Computed values

| formula | space group | system | observed | functional | remark | calculated band gap [eV] |
|---|---|---|---|---|---|---|
| Pd3AsSe(001) | No. 12 | 12.8-Å-thick slab | - | PBEsol | - | 0.00 |
| Cu8In6Sn6BiSb3 | Pm | - | - | HSE06 | - | 0.00 |
| Al5GaNP3As2 | No. 6 | - | - | HSE06 | - | 0.89 |
| NbRh(101) | No. 123 | 4.6-Å-thick slab | bulk NbRh (L1_0, P4/mmm): band gap = 0 eV (a metal, no gap) | HSE06 | - | 0.00 |
| Pd2Cu7(11-20) | No. 162 | 6.8-Å-thick slab | - | HSE06 | - | 0.00 |
| WVO4(010) | No. 60 | 16.6-Å-thick slab | - | HSE06 | not the ground state; doubtful: the cells may be in different spin or electronic states, so their differences needn't come from the stated change | 0.94 |
| UTcC2(001) | No. 62 | 11.0-Å-thick slab | - | HSEsol | - | 0.00 |
| Sc4Ru3Ga | No. 166 | - | - | HSE06 | - | 0.00 |
| Ca3ZrPd4 | P4/mmm | - | - | HSE06 | - | 0.00 |
| VO2(110) | No. 63 | 9.3-Å-thick slab | bulk VO2 (P21/c): band gap = 0.6 eV | r2SCAN | - | 0.51 |
| ordered CdSnP1.5Sb0.5 | No. 5 | - | - | r2SCAN-L | - | 0.29 |
| CaHgI2(11-20) | No. 166 | 15.4-Å-thick slab | - | HSEsol | - | 3.95 |
| melilite-type Ba2CuGe2O7(100) | - | 8.5-Å-thick slab | - | PBEsol | - | 0.40 |
| MoIr | - | (110)-oriented slab, ~10 Å thick ({100} of the parent cubic lattice) | - | vdW-DF | - | 0.00 |
| FrLuSe2 | No. 166 | - | - | PBEsol | - | 1.57 |
| MgSc2SnO6 | P-3m1 | (10-10) surface, 11.6 Å film | - | r2SCAN | - | 1.76 |
| CoIn8 | P-62m | (10-10) surface, 13.5 Å film | - | HSE06 | - | 0.00 |
| Sr2MgSn(110) | No. 225 | 8.5-Å-thick slab | - | HSE06 | - | 0.00 |
| GaS | Pnnm | (100) surface, 10.4 Å film | bulk GaS (P63/mmc): band gap = 2.53 eV | HISS | - | 2.68 |
| monoclinic ScOF | P21/c | - | - | GLLB-SC | - | 7.72 |
| TiRuSi | P-62m | - | - | HSE06 | - | 0.00 |
| Cu2MoSe4 | P-42m | - | - | HSE06 | - | 1.38 |
| Ti2Co2Cu2GaAl | P-4m2 | - | - | r2SCAN | - | 0.00 |
| Au3Te6Br2Cl | No. 1 | - | - | rVV10 | - | 0.00 |